Relaxed structures from a DFT study of Ga on Hf's site near the interface of amorphous HfO2 on amorphous InGa3Zn2O8

They can include metastable forms and reference structures, such as a clean host or a free molecule. Learned potentials proposed many of the starting structures, and made any amorphous part.

A periodic cell (Ga61Hf79In20O320Zn40, net moment 1 μB), relaxed in HSE06:
520
Lattice="11 11 0 -11 11 0 0 0 25.96" pbc="T T T"
Ga 0.844 4.864 0.162
Ga 0.85 15.893 0.2
O 4.062 11.02 0.314
O 0.723 1.364 0.429
O 5.808 8.821 0.368
O 0.625 12.314 0.381
Ga -9.251 9.288 0.5
Ga 1.694 9.383 0.52
O 0.638 18.844 0.607
O 4.495 5.727 0.718
O -6.75 10.989 0.655
O 4.426 16.755 0.702
O 3.245 8.391 0.84
Zn 4.691 12.825 0.782
O -0.881 16.765 0.847
O -0.745 5.84 0.916
O 0.33 8.159 0.909
O -7.582 8.47 0.905
Zn -6.249 12.878 1.008
In -1.248 13.383 1.133
In -1.15 2.513 1.205
O -3.299 9.947 1.275
O 7.87 9.829 1.421
Zn 7.289 11.805 1.521
O 1.801 5.522 1.645
O -3.88 5.845 1.696
Zn 7.079 7.918 1.723
Ga 4.596 9.73 1.694
Zn -3.715 11.824 1.694
O 1.73 16.491 1.723
Zn -3.992 7.97 1.767
O -3.789 16.889 1.796
In -1.247 9.747 1.854
O -9.976 10.3 1.923
In -1.118 20.856 1.914
O 1.01 10.368 1.954
O 6.15 13.619 2.018
Zn 5.628 15.566 2.008
Ga -6.551 9.761 2.086
Ga 1.433 12.256 2.112
O 3.163 13.021 2.113
O -4.8 13.593 2.146
Zn -5.282 15.577 2.078
Ga -9.565 12.263 2.171
O -7.841 13.019 2.209
Ga 0.493 6.782 2.258
Ga 0.325 17.852 2.263
O 0.603 3.038 2.429
O -2.079 7.734 2.359
O 0.577 13.936 2.412
In 3.347 17.767 2.431
Ga -2.154 5.658 2.539
In 3.458 6.75 2.464
O -1.681 11.809 2.471
O 9.372 11.901 2.478
O -1.465 18.768 2.461
O -2.119 3.771 2.566
O -2.16 14.63 2.556
Ga -2.084 16.487 2.579
Zn 2.607 3.839 2.698
O 5.825 11.028 2.745
Zn 2.624 14.825 2.659
O 5.179 7.974 2.848
O -5.85 8.055 2.852
O -5.243 11.019 2.977
O 1.722 7.838 3.133
O 1.622 18.864 3.125
O 3.449 10.152 3.172
O 4.191 15.935 3.336
O 4.217 4.865 3.359
O -0.424 5.815 3.539
O -7.693 10.173 3.473
Zn 7.438 13.896 3.487
O -0.388 16.631 3.51
Zn 4.108 11.963 3.565
Zn -3.482 13.775 3.649
Ga 1.694 9.657 3.652
Zn -6.936 11.999 3.717
Ga -9.517 9.651 3.764
Ga 0.147 4.103 3.908
Ga 0.225 14.977 3.91
O -0.854 9.622 4.002
O 1.216 11.676 4.072
O -9.827 11.757 4.069
O -0.683 20.734 4.109
O -2.833 6.037 4.318
Ga 6.759 10.604 4.26
O -2.757 17.058 4.315
In -2.027 7.951 4.519
O 7.131 8.847 4.531
Ga -4.275 10.617 4.466
In -0.905 11.731 4.488
In 10.071 11.853 4.533
In -1.891 18.969 4.515
O 1.882 4.245 4.572
O 1.948 15.15 4.59
Ga -5.623 7.833 4.695
Ga 5.473 7.842 4.652
O -3.982 8.847 4.697
O 3.427 6.82 4.884
O -2.993 11.941 4.931
O 7.993 11.898 4.902
O 3.411 17.884 4.876
O -0.712 13.879 5.047
O 6.571 14.556 5.027
O -0.754 2.985 5.053
O -4.381 14.564 5.105
Ga 3.473 16.038 5.139
Ga 3.456 4.998 5.159
O 3.748 12.847 5.198
O -7.297 12.96 5.282
Ga -3.809 5.161 5.546
O 1.667 9.287 5.511
Ga -3.756 16.191 5.542
O 1.617 20.3 5.616
O -5.157 6.39 5.703
O 5.916 6.426 5.69
O 5.823 11.098 5.796
O -5.137 11.21 5.98
In -9.081 12.263 6.021
In 1.937 12.267 5.97
Ga 2.747 7.966 6.1
Zn 5.067 13.865 6.106
Ga 2.733 18.999 6.149
Zn -5.909 13.894 6.178
O 4.563 8.635 6.282
O -6.454 8.659 6.346
O -1.282 7.906 6.459
O -0.193 11.296 6.543
O -1.254 18.893 6.477
O -0.162 0.384 6.595
Zn 0.036 9.311 6.593
Ga 7.311 11.912 6.675
Zn -0.008 20.368 6.681
Ga -0.503 3.433 6.814
O 4.095 4.512 6.84
Ga -3.548 12.068 6.76
Ga -0.539 14.343 6.809
O 4.077 15.472 6.814
Ga 4.706 10.33 7.014
Ga -6.268 10.348 7.108
O 1.133 2.719 7.286
O -3.056 5.166 7.254
O -0.436 5.19 7.252
O 1.078 13.601 7.316
O -0.457 16.094 7.292
O -3.052 16.174 7.276
Zn -5.346 7.213 7.4
Zn 5.645 7.212 7.384
O -7.965 11.009 7.394
O 3.023 10.994 7.357
O 6.338 13.237 7.497
O -1.814 2.406 7.648
Ga -1.862 6.588 7.598
O -4.666 13.29 7.578
O -1.903 13.287 7.582
Ga -1.864 17.584 7.613
O 2.04 7.442 7.709
O 8.325 10.749 7.739
O 2.045 18.37 7.72
O -2.698 10.728 7.784
O -3.608 7.617 8.227
O 7.388 7.634 8.215
Ga -1.075 11.586 8.19
Ga 9.875 11.715 8.188
Zn 0.932 5.902 8.288
Zn 0.927 16.845 8.28
O 5.811 10.418 8.462
In -3.305 3.56 8.639
O 0.406 9.805 8.646
O -5.229 10.361 8.608
In -3.301 14.583 8.671
Ga 4.233 15.637 8.745
O 0.429 20.767 8.659
Ga 4.224 4.653 8.764
Ga -3.552 9.385 8.847
Ga 7.439 9.408 8.811
O -6.456 6.617 8.881
O 4.547 6.644 8.876
Ga -8.799 10.323 8.894
Ga 2.204 10.332 8.874
Zn 1.784 2.646 9.017
Zn 1.793 13.631 9.027
Zn 5.476 12.481 9.134
O -0.8 6.881 9.213
Zn -5.522 12.515 9.182
O -7.217 13.868 9.169
O 3.793 13.851 9.156
O -0.802 17.864 9.209
Ga 2.858 7.385 9.439
O 6.037 15.606 9.536
Ga 2.845 18.357 9.451
O 2.375 5.464 9.603
O -7.55 9.147 9.574
O 3.47 9.172 9.558
O -4.975 15.624 9.559
O 2.365 16.438 9.612
Ga -0.267 8.676 9.993
O -9.052 11.768 9.964
O 1.974 11.755 9.977
O -1.095 11.963 10.024
O 9.883 11.967 10.036
Ga -0.28 19.669 9.992
O -2.044 9.297 10.123
O 8.939 9.305 10.093
O -3.823 13.045 10.102
O 7.16 13.042 10.073
In -4.668 6.618 10.172
In 6.328 6.64 10.16
O 6.405 8.859 10.441
O -2.138 15.146 10.448
O -2.132 4.145 10.451
O -4.567 8.812 10.479
O 1.35 7.836 10.599
O 1.326 18.809 10.607
Ga -1.446 5.855 10.677
Ga -6.133 9.863 10.651
Ga 4.83 9.854 10.707
O 4.839 11.665 10.745
Ga -1.451 16.853 10.678
O 1.123 3.145 10.751
O -6.177 11.682 10.767
O 1.115 14.128 10.757
Ga -2.683 11.93 11.012
Ga 8.292 11.943 11.015
Zn -10.53 11.433 11.114
Zn 0.485 11.441 11.121
O -2.859 17.857 11.149
O -2.857 6.838 11.173
In -7.682 12.988 11.194
In 3.342 12.971 11.205
Ga 1.844 4.794 11.402
Ga 1.839 15.778 11.406
Zn 7.235 14.486 11.538
Ga 7.94 8.819 11.641
Zn -3.758 14.471 11.557
O 3.535 4.012 11.711
O -0.017 5.331 11.693
Ga -3.042 8.794 11.671
O 3.532 14.991 11.709
O -0.041 16.3 11.706
O -5.901 6.645 11.855
O 5.108 6.663 11.853
O 0.107 9.601 11.862
O 0.079 20.591 11.855
In -0.724 3.154 12.029
In -0.718 14.14 12.05
O -3.291 10.681 12.209
O 7.696 10.688 12.209
O -6.48 9.348 12.366
O 4.486 9.338 12.405
Ga 4.732 5.058 12.529
Ga 1.145 8.041 12.495
O -2.623 13.099 12.503
O 8.35 13.107 12.502
Ga 4.728 16.038 12.527
Ga 1.127 19.028 12.488
O -0.006 1.303 12.798
O 2.119 6.333 12.837
O 0.01 12.285 12.818
O 2.104 17.312 12.823
O -8.175 11.951 12.915
O 2.852 11.965 12.953
O -4.762 15.12 12.985
O 6.23 15.103 12.981
Zn -5.303 8.039 13.171
Zn 5.692 8.038 13.188
O 1.283 3.726 13.332
O 7.59 8.247 13.323
O 1.279 14.712 13.335
O -0.396 7.41 13.415
O -3.4 8.241 13.361
O -0.41 18.385 13.41
Zn -0.578 10.421 13.478
Zn 10.398 10.441 13.46
Zn -7.535 10.223 13.596
Zn 3.46 10.225 13.657
O -1.286 4.209 13.817
Hf 0.262 5.523 13.872
O -1.284 15.178 13.864
Hf 0.253 16.504 13.878
O 2.106 19.616 14.049
Hf 1.571 1.939 14.09
O 2.105 8.623 14.083
Hf -3.564 11.792 14.09
Hf 7.428 11.814 14.096
Hf 1.564 12.938 14.114
O 4.326 5.252 14.384
O 4.306 16.239 14.374
Zn -2.068 7.48 14.524
Zn -2.083 18.474 14.471
Hf 3.18 6.925 14.722
O -2.04 10.693 14.73
O 8.951 10.706 14.735
O -5.253 13.025 14.724
O 5.736 13.034 14.727
Hf 3.183 17.924 14.696
O -6.075 7.931 14.958
O 4.923 7.947 14.973
O -10.427 10.842 15.041
Hf -5.233 15.014 15.04
O 0.565 10.831 15.092
Hf 5.75 15.025 15.053
O -4.849 10.613 15.271
O 6.129 10.629 15.278
O 8.478 13.151 15.347
O 1.665 5.678 15.38
O -2.531 13.13 15.357
O 1.677 16.658 15.356
O -7.666 10.567 15.501
O -7.958 13.424 15.488
O 3.009 13.428 15.535
O -3.671 5.071 15.617
O -0.913 5.957 15.623
O 3.331 10.573 15.56
O -3.642 16.031 15.639
O -0.9 16.93 15.642
O 0.405 2.238 15.74
Hf -1.859 4.108 15.817
O 0.371 13.248 15.752
Hf -1.823 15.064 15.869
O 7.949 7.949 16.079
Hf -9.4 9.483 16.127
Hf -1.049 11.863 16.119
Hf 9.966 11.887 16.106
Hf -6.38 11.975 16.112
Hf 4.603 12.011 16.127
O -3.026 7.912 16.151
Hf 1.591 9.458 16.172
Hf -4.829 8.844 16.422
Hf 6.148 8.876 16.431
O 2.716 7.68 16.617
O 2.699 18.666 16.595
O 0.021 19.127 16.645
O 0.003 8.127 16.73
O 5.415 14.92 17.042
Hf 0.716 17.227 17.047
Hf 1.843 3.012 17.132
O -0.052 4.116 17.074
Hf 0.67 6.204 17.092
O -5.568 14.982 17.053
O -0.036 15.119 17.126
Hf 1.812 13.991 17.182
O -0.921 10.41 17.529
O 10.162 10.398 17.461
O -5.514 7.174 17.553
O 5.487 7.173 17.553
O -5.027 12.214 17.611
O 5.919 12.182 17.646
Hf -1.852 19.562 17.61
O -2.56 4.249 17.733
Hf -4.159 5.594 17.824
Hf -1.871 8.497 17.759
O -2.541 15.335 17.813
Hf -4.2 16.597 17.794
O -1.474 1.793 17.912
O -6.058 9.708 17.905
O -3.525 9.673 17.911
O 7.511 9.74 17.868
O -8.801 10.096 17.872
O 2.176 10.077 17.915
O -7.467 12.9 17.869
O -1.465 12.9 17.884
O 3.485 12.886 17.929
O 2.168 4.845 18.01
O 4.964 9.669 17.98
O 2.187 15.845 18.006
Hf -7.316 8.086 18.432
O 1.099 1.796 18.52
Hf 3.668 8.072 18.469
O 1.034 12.744 18.565
O -2.766 17.93 18.599
O -2.77 6.826 18.68
Hf -5.706 13.824 18.813
Hf 5.262 13.816 18.833
Hf -0.942 3.61 18.915
O -0.258 5.749 18.922
O -0.235 16.806 18.869
O 1.647 7.513 19.011
Hf -0.952 14.71 18.97
O 1.653 18.548 18.994
Hf -4.584 10.928 19.209
Hf 6.376 10.905 19.246
Hf -0.922 11.486 19.25
Hf 10.037 11.345 19.276
Hf -8.307 11.52 19.285
Hf 2.666 11.489 19.349
O 6.085 15.729 19.448
O -4.87 15.741 19.465
O -0.872 19.546 19.461
O -0.888 8.394 19.558
O 3.824 6.412 19.664
O 3.819 17.437 19.663
O -4.058 13.119 19.808
O 6.892 13.066 19.834
Hf 1.749 5.616 19.925
Hf 1.768 16.653 19.905
O -6.351 11.943 19.965
O 4.614 11.884 20.027
O -7.74 9.42 20.097
O 3.249 9.423 20.125
O -10.192 10.81 20.136
O -2.627 10.82 20.101
O 0.754 10.787 20.177
O 8.321 10.773 20.163
Hf -1.538 17.684 20.22
O 0.728 3.876 20.317
O -2.135 4.48 20.305
O 0.75 14.908 20.288
O -1.086 2.016 20.441
Hf -1.562 6.484 20.453
Hf 0.917 8.773 20.53
O -1.158 13.145 20.478
O -6.787 14.435 20.457
O 4.219 14.407 20.485
O -2.025 15.691 20.523
Hf 0.994 19.813 20.533
O -4.864 9.748 20.901
O 6.134 9.712 20.973
O -8.601 12.599 21.12
Hf 4.689 5.309 21.194
O 2.358 12.601 21.157
Hf 4.694 16.313 21.198
O 0.337 17.818 21.246
O 0.384 6.766 21.28
O -2.955 7.684 21.324
Hf -3.427 14.317 21.288
Hf 7.532 14.286 21.291
Hf 0.588 2.248 21.516
Hf 0.561 13.315 21.548
O -2.826 18.631 21.469
O 2.635 5.582 21.746
O 2.613 16.602 21.731
Hf -2.894 9.638 21.79
Hf -6.619 9.062 21.867
Hf 4.325 9.109 21.92
O -0.731 9.457 21.925
Hf 8.106 9.62 21.852
O -0.711 20.559 21.866
O -4.413 4.915 22.01
O -5.741 7.186 21.997
O 5.178 7.194 22.028
Hf -6.784 13.024 22.036
O -4.357 15.987 22.005
O 2.231 8.444 22.144
Hf 4.181 12.992 22.104
O 2.258 19.452 22.15
O -1.903 5.734 22.517
O -6.737 10.984 22.528
O -4.769 13.209 22.513
O 6.214 13.122 22.59
O 4.223 10.975 22.677
O -2.314 2.808 22.896
O -6.741 15.016 22.944
O 4.174 14.97 22.913
Hf -3.807 6.715 22.956
O -2.357 13.922 22.962
Hf -3.983 17.757 22.968
O 0.498 3.456 23.103
Hf 1.602 6.772 23.072
O 0.472 14.494 23.126
Hf 1.581 17.76 23.076
O 0.435 0.944 23.234
O 0.355 11.973 23.215
O -3.904 8.765 23.426
O 6.968 8.746 23.504
O -2.352 10.758 23.455
O 8.686 10.571 23.577
Hf -0.338 10.147 23.747
O -2.113 17.138 23.723
Hf -0.262 21.123 23.746
Hf -1.289 4.339 23.796
O 0.212 19.15 23.86
O 0.286 8.167 23.957
O -6.764 8.938 24.004
O 4.084 8.952 24.04
O -7.839 12.709 24.012
O 3.098 12.683 24.041
Hf -1.322 15.309 24.004
O 3.075 6.36 24.416
Hf 7.135 13.339 24.439
O 3.078 17.388 24.369
O 0.278 5.78 24.493
O -5.245 5.997 24.466
Ga 3.488 10.779 24.461
Hf -3.939 13.264 24.463
O 0.339 16.748 24.515
O 5.844 6.122 24.565
Hf -7.081 10.862 24.564
Hf 1.273 2.173 24.679
O -4.944 11.354 24.701
Hf 1.254 13.167 24.677
O -2.634 6.796 24.754
Hf 4.082 15.521 24.791
Hf 4.117 4.53 24.855
O -9.123 10.265 24.916
O 1.662 10.256 24.868
O -2.95 4.068 24.963
Hf -3.516 9.961 25.108
O -2.996 14.984 25.172
Hf 7.686 9.637 25.262
O 5.419 14.079 25.343
Hf -0.921 18.315 25.346
Hf -0.861 7.361 25.385
Hf -6.41 7.476 25.358
Hf 4.513 7.56 25.353
O 6.6 11.475 25.358
O -5.617 14.025 25.427
O -0.324 3.479 25.516
O 2.32 3.832 25.462
O -1.429 9.432 25.453
O 2.297 14.83 25.487
O -0.337 14.464 25.565
O -1.185 20.523 25.571
O -2.91 18.598 25.723
Zn -3.797 5.572 25.789
Zn -3.643 16.666 25.833
O -2.799 12.317 25.872
O 8.396 12.514 25.872
O -4.78 8.434 25.955
